DFT-r2SCAN predicts that RhAsPo in P2₁3 has a magnetic moment of 0.00 μB per atom.

DFT-r2SCAN predicts that Rh₂Cd₂B in Cmcm has a volume of 14.4 Å³ per atom.

DFT-r2SCAN gives the Bi₂S₃(0001) surface in R-3m (remark: on (0001), next to Bi and S) a barrier to splitting gaseous H2 in r2SCAN of 1.674 eV, a transition-state energy for splitting H2 in r2SCAN of 1.67 eV and an energy of H2's fragments side by side in r2SCAN of 1.22 eV.

DFT-r2SCAN gives the La₇Ti₈VSb₈O₄₈(10-11) surface in P312 a surface energy of 0.93 J/m².

r²SCAN+U predicts that Sr₂ScWO₆ in R-3 has a volume of 12.9 Å³ per atom.

DFT-r2SCAN gives the (210) surface of AgRh2S4 in Fd-3m a surface energy of 0.91 J/m².

r²SCAN+rVV10 gives LiGe in I4₁/a a magnetic moment of 0.00 μB per atom.

DFT-r2SCAN predicts that the BiScO₄(001) surface in P2/c (on: anion) has an adsorption energy of H on an anion of -1.33 eV.

r²SCAN+rVV10 gives ReTe2 in P-1 a formation energy of -0.10 eV per atom.

DFT-HSE06 predicts that SrCeO₃ in Pnma has a theoretical least direct gap of 4.22 eV.

HSE06+MBD-FI (on r²SCAN+rVV10's structures, with its gain from restacking) predicts that InSiS3 in P-31m (scheme: MBD-FI, parts: layers) has an exfoliation energy in HSE06+MBD-FI of 12.1 meV/Å².

DFT-r2SCAN predicts that Ba₃Mn₂O₈ in R-3m has a shear modulus of 35 GPa and a Young's modulus of 91 GPa.